compound; space group; case; functional; result
(101̄0) beta-niobium subnitride surface; -; 4.6 Å film; DFT-PBEsol; near-Fermi-level density of states (DOS, window half-width ≈ 0.2 eV) 0.705 states/eV per atom
Ru₂Cu₃Al₅; C2/m, no. 12; -; MACE-MPA-0 (machine-learned potential); lowest zone-center optical phonon frequency (negative if imaginary) 63.16 cm⁻¹